Calculated properties

r2SCAN run on Rh at the Σ5 (310)[001] symmetric tilt grain boundary in fcc Cu, one solute atom per 0.81 nm² (remark: not checked against measurements) finished: E(solute at its as-cleaved free-surface site) − E(solute on a substitutional site in bulk Cu) = 0.45 eV